a free-standing (001) film of 7 cation layers cut from polar orthorhombic (Pca21) ZrO2, polar axis c, bare, faces named by its polarization as cut
functional: r2SCAN+rVV10
remark: not checked against measurements; the film left that phase as it relaxed, and what it became depends on the search
mean cation Bader charge in cation layer 1 (counted from the polarization's positive face): 2.60 e
mean cation Bader charge in cation layer 2 (counted from the polarization's positive face): 2.66 e
mean cation Bader charge in cation layer 3 (counted from the polarization's positive face): 2.67 e
mean cation Bader charge in cation layer 4 (counted from the polarization's positive face): 2.67 e
mean cation Bader charge in cation layer 5 (counted from the polarization's positive face): 2.67 e
mean cation Bader charge in cation layer 6 (counted from the polarization's positive face): 2.67 e

free-standing (111) slab of polar orthorhombic (Pca21) Hf0.5Zr0.5O2 with 2 cation layers, polar axis c, Hf and Zr in alternate planes, in-plane lattice relaxed, with areas as cut, bare, faces named by its polarization as cut
functional: r2SCAN+rVV10
remark: not checked against measurements; the film left that phase as it relaxed, and what it became depends on the search
mean cation Bader charge in cation layer 1 (counted from the polarization's positive face): 2.66 e
mean cation Bader charge in cation layer 2 (counted from the polarization's positive face): 2.66 e